Within rev-vdW-DF2, an ordered monolayer of the carboxylic acid C7H5F9O2 (R-COOH → RCOO* + ½ H2, R = 1H,1H,2H,2H-perfluorohexyl) on bare Ag(111) (2.78 molecules per nm², 1 per cell) is found to have a number of gauche defects in the tails of 0 per cell, a number of adsorbate–surface bonds averaged over the molecules of 3 per molecule and a mean d(O_mol–Ag_surf) of 2.39 angstrom. Within HISS, a W_In-Zn_Ga pair in InGaZnO4 [P2/m] (with its cations ordered, on the In site with 6 O neighbours at a mean 2.19 Å, net spin 0 μB at charge +2 and 1 μB at charge +1) (remark: such values missed their lab check) is found to have a photoluminescence linewidth at 0 K for recombination of a valence-band hole with the defect in charge state +1 of 0.39 eV. Within HSE06, H interstitial close to the Si(111)/SiO2 interface (0.1 Å into the amorphous SiO2 from interface 1, bonded to 2 Si at charge +1, bonded to 1 Si at charge -1) (remark: one site in one model; its rebonding leaves an atom further out short of a bond) is found to have a net spin moment of the cell at charge -1 of 0.00 μ_B, a shortest bond distance from the H atom, to a neighbouring Si, charge state -1 of 1.481 angstrom and an IAO partial charge on H (charge state -1) of -0.07 e. Within HSE06 on r2SCAN geometries, a Zn atom (bonded to 4 O at 1.91 to 2.13 Å) in amorphous In-Ga-Zn-O (In:Ga:Zn = 5:1:6) (defect-free, quenched sample 6) (remark: such values missed their lab check; a learned potential made the glass) is found to have a C_Q(⁶⁷Zn) of 37.0 MHz. Within HSE06 + one-dimensional multiphonon theory, a Ga_As-V_As pair in zincblende GaAs (net spin 1 μB at charge 0 and 0 μB at charge -1, in a metastable form at charge -1) (remark: from an extrapolated curve; other routes probably dominate; such values missed their lab check badly, and real capture can be far faster) is found to have a direct multiphonon hole capture cross-section at 300 K, charge state -1 of 2.6e-16 cm², a direct multiphonon hole capture cross-section at 150 K, charge state -1 of 8.6e-18 cm², a direct multiphonon hole capture cross-section at 450 K, charge state -1 of 1.2e-15 cm², a direct multiphonon hole capture coefficient at 300 K for the defect in charge state -1 of 4e-09 cm³/s and an activation energy of the hole capture cross section near 300 K for charge state -1 of 0.12 eV. Within rev-vdW-DF2//r2SCAN+rVV10, the etch step H(g) → H (on its neighbour Si), with the surface's Si-Si parted (the first reaction of H• near the Si-Si back bond of (*GeCl)(*Si)2SiCl) on Si0.5Ge0.5(100)-(2×1), with one Cl on each dimer atom (near the site: one Si atom starts bonded to Si at 2.36, Si at 2.36, Si at 2.39, Ge at 2.41 Å, 1.22 nm² cell) (remark: not checked against measurements; one random arrangement of the alloy) is found to have a reactant adsorption energy before reaction (negative means binding) of -0.07 eV and an energy of reaction, separated reactants to product of -1.12 eV. Within r2SCAN on r2SCAN+rVV10 geometries, the adsorbed product of the step O-H* + O-NbF4* → (O)2NbF3* + HF (earlier: NbF5 monomer binds at O-H and loses F as HF) on amorphous SiO2 with 4.1 OH groups/nm² (coverage 0.69 per nm²) (remark: one small patch, and a learned potential made the glass; the surface is metastable, as it has a lower form; the product may have lower forms) is found to have an adsorbate-induced vacuum level shift relative to the adsorbate-free surface of 0.10 eV. the reaction CH3OH* → CH3O* + H* on Rh(111) precovered with 1.9 (MeCp) per nm² (1.57 nm² cell) was studied in optB88-vdW//rev-vdW-DF2 (remark: the same calculation in rev-vdW-DF2 missed its lab check on clean surfaces' barriers), where its E_a from the adsorbed reactant equals 0.65 eV and its reverse activation energy relative to the separately adsorbed products equals 0.76 eV. interstitial Ir in amorphous Sc2O3 (charge +1, mean over cells' lowest sites) was studied in r2SCAN (remark: a learned potential made the glass), where its net Bader charge of Ir equals 0.41 e and its net spin moment equals 0.0 μ_B. Within binary-encounter-Bethe (BEB) theory on G0W0 levels//ωB97X-D3(BJ), gaseous In(NHMe) (name: (methylamido)indium) (remark: not checked against measurements) is found to have an electron impact energy at maximum σ_ion of 72 eV. Within ωB97M-V/SMD//B3LYP-D4, the first intermediate in the aqueous cleavage of the Sn-O bond of SnF3-OSi(OH)3 (a cluster model of a silicate of Sn) by H2O2 (keeping its O-O bond) (3 further explicit waters, etchant at 1 mol/L, a path on which the metal first binds the new group; at this point: with the bond whole and a new group other than water on the metal) is found to have a Wiberg bond order (WBO) of the tin–oxygen bond to the leaving group of 0.55, an IAO net charge q(Sn) of the central atom of 2.10 e and an intrinsic atomic orbital (IAO) charge of the departing oxygen of -1.04 e. Within r2SCAN+rVV10, the reaction CH3* → CH2* + H* (decomposition of an adsorbed fragment; the group's H moves to a surface Ge atom that is bonded to its site, and its C atom bonds to a surface Ge atom that is bonded to its site) at neighbouring atoms of two dimers in one row (Ge-CH3 and Ge-H) on otherwise clean Ge(001)-2×1 (2.56 nm² cell) (remark: not checked against measurements) is found to have an energy change of the reaction of 0.54 eV. Within PBEsol, CdS [P6_3mc] (wurtzite structure, in shear on (0001) along [1-100], other stresses relaxed) is found to have a true shear stress τ at γ = 21% of 2.52 GPa, a true shear stress τ at γ = 24.5% of 2.67 GPa, a true shear stress τ at γ = 28% of 2.71 GPa, a true shear stress τ at γ = 29.8% of 2.67 GPa and a true shear stress τ at γ = 31.5% of 2.60 GPa. Within r2SCAN molecular dynamics, a PKA on the W sublattice of WSe2 (2H polytype, bonded to 6 Se, 150-atom cell at 0 K, at r2SCAN+rVV10's lattice, kicked along [1 -0.71 -0.29 -0.73], 24° from pointing at a bonded neighbour, on a line that passes 1.0 Å from the Se atom 2.3 Å ahead, one trajectory after a recoil of 27.1 eV) is found to have a kinetic energy of the primary knock-on atom at 1062.2 fs of 0.57 eV. Within optB86b-vdW on r2SCAN geometries, vacancy-assisted Rh migration in MoP [P-6m2] (on Mo's site, paired with a vacancy of Mo, rich limits set by the pure elements or spontaneous vacancies, ignoring other compounds) (remark: the same calculation in r2SCAN missed its lab check; diffusion in real samples may be far faster) is found to have a diffusion activation energy at the equilibrium vacancy concentration under Mo-rich conditions of 5.81 eV and a diffusion activation energy at the equilibrium vacancy concentration under P-rich conditions of 4.44 eV. In_i migration in CaF2 [Fm-3m] (path: the lowest for long-range travel, charge +1) was studied in PBEsol (remark: depends on the cell's size; a rival form or path lies close; not checked against measurements), where its migration volume (positive if pressure raises the barrier) equals -0.7 Å³, its minimum ∂E_m/∂ε_biax over orientations, (001) plane, tensile strain positive equals -38 meV/%, its biaxial strain sensitivity of the activation energy for migration, (001) plane, tension positive, signed maximum over orientations equals 30 meV/%, its smallest signed change in migration barrier per unit tensile strain over all orientations, uniaxial stress along [110] equals -109 meV/% and its highest change in migration barrier per unit tensile strain over all orientations, uniaxial stress along [110] equals 89 meV/%. Within ωB97M-V//ωB97X-D3(BJ), gaseous Sn(OEt)3 (name: triethoxotin) (remark: not checked against measurements) is found to have an adiabatic IP of 7.23 eV. Within ωB97M-V/SMD//B3LYP-D4, the aqueous Si(OH)2F-GeH3 + HF2⁻ reaction (Si–Ge cleavage, SiGe cluster model) (3 further explicit waters, etchant at 1 mol/L, associative path) (remark: this method missed its lab check) is found to have a relative free energy of the product complex (PC) at 25 °C, with the sum of the isolated reactants set to zero of -112.7 kJ/mol. Within r2SCAN+rVV10, the Ta_i defect in rocksalt PbSe [Fm-3m] is found to have a Bader charge of the Ta atom in charge state +5 of 1.77 e and a Bader charge of the Ta atom in charge state +4 of 1.65 e. the gas-phase dissociative ionization e⁻ + RhCp(NCMe) → Rh(NCMe)⁺ (rearranged) + Cp + 2 e⁻ (NCMe: acetonitrile) was studied in ωB97M-V//ωB97X-D3(BJ) (remark: not checked against measurements), where its thermochemical onset at 0 K equals 9.41 eV. Within r2SCAN+rVV10, a Cl atom (bonded to 2 In of the surface) of reacted TaCl5 (split into Cl4Ta (on In and O) and Cl (on In)) on clean In2O3(111) (bixbyite, space group Ia-3) (coverage 0.56 per nm²) (remark: other products may be lower) is found to have a shortest Cl(adsorbate)–In(surface) bond length of 2.52 angstrom, a longest Cl–In(surf) bond length of 2.76 angstrom and a vertical distance above the highest heavy atom of the adsorbate-free surface of 0.9 angstrom. Within HSE06, a near-interface Si vacancy with added H at Si2N2O on Si(001) (3.5 Å into the Si from interface 1) (remark: one site in one model) is found to have a net spin moment of the cell at charge -2 of 1 μ_B, a shortest bond distance from the H atom, to a neighbouring Si, charge state -2 of 1.490 angstrom, an IAO partial charge on H (charge state -2) of -0.06 e and a maximum Hirshfeld spin moment on a single atom (Si), charge state -2 of 0.29 μ_B. Within r2SCAN, LiF(210) surface [Fm-3m] (16.1 Å slab, cut between atomic planes 0.89 Å apart, with Li and F outermost on both sides, reconstructed in a cell of 3.99 × 8.92 Å, for the F atom 0.87 Å below the outermost atom) is found to have a Bader effective charge Q of -0.91 e and a shortest F-Li interatomic distance of 1.874 angstrom. The band of the Si-H stretch of SiH bonded to three Si (2 modes per cell) at the reacting site after the step Br* + H* → HBr(g) (at two bonded surface atoms (Ge-Br and Ge-H)) on otherwise hydrogen-covered silicon (110) face (1.3 nm² cell) was studied in PBEsol (remark: the product may have lower forms), where its mean length of the bonds involved in the stretch equals 1.510 angstrom.